DFT results

compound  case  method  remark  result
O in an interstitial site of the Σ3 (111)[1-10] symmetrical tilt boundary in CsCl-structured RhAl  1 solute atom per 0.61 nm²  RPBE  not checked against measurements; the fracture surfaces are metastable  Rice-Wang change in work of separation per solute atom, solute left in its as-cleaved position (negative if embrittling) -1.69 eV
thermal ALD Ru on Ru(0001), pulse sequence Ru(C5H5)(CO)2(C2H5) → N2O  doses: 10 Pa for 2 s then 100 Pa for 10 s, with 5 s purges  a mean-field microkinetic model on r²SCAN+rVV10//rev-vdW-DF2 (worse than guessing on published processes)  this model missed its lab check; the model has no sink for the precursor's carbon, so any that stays limits growth; self-limited growth  net Ru deposition per ALD cycle at 400 °C 2.9 atoms/nm²